Calculations on Ba₂Y₂O₅ (C2/m) with DFT-r2SCAN yield a smallest first-neighbour distance of barium of 2.658 Å and a maximum first-shell bond length around barium of 2.992 Å.
Calculations on palmierite-type barium orthovanadate (at p = 12 GPa) with DFT-r2SCAN (remark: doubtful: two programs disagree under PBEsol) yield a smallest first-neighbour distance of barium of 2.533 Å.
With DFT-HSE06, we obtain for BaMgB₂O₅ (C2) a smallest first-neighbour distance of barium of 2.712 Å and a maximum first-shell bond length around barium of 3.081 Å.
Calculations on rhombohedral BaBiO3 (R-3) (+1.5% biaxial strain in the (11-20) plane) with DFT-r2SCAN (remark: doubtful: two programs disagree under PBEsol) yield a smallest first-neighbour distance of barium of 2.728 Å.
Calculations on Ba₂Ag₂S₂Se (C2/m) with DFT-HSE06 yield a smallest first-neighbour distance of barium of 3.122 Å and a maximum first-shell bond length around barium of 3.705 Å.
Calculations on Ba₂MgIn₃ (Cm) with DFT-r2SCAN yield a smallest first-neighbour distance of barium of 3.566 Å and a maximum first-shell bond length around barium of 4.425 Å.
Calculations on Ba4Y3LuO10 (Cm) with DFT-r2SCAN yield a smallest first-neighbour distance of barium of 2.641 Å and a maximum first-shell bond length around barium of 2.958 Å.
With DFT-r2SCAN, we obtain for BaHBrCl (Pm) a smallest first-neighbour distance of barium of 3.248 Å and a maximum first-shell bond length around barium of 4.057 Å.
Calculations on palmierite-type Ba₃Nb₂O₈ (R3̄m) ((101̄0) in-plane biaxial strain of -2%) with DFT-r2SCAN (remark: doubtful: two programs disagree under PBEsol) yield a smallest first-neighbour distance of barium of 2.520 Å.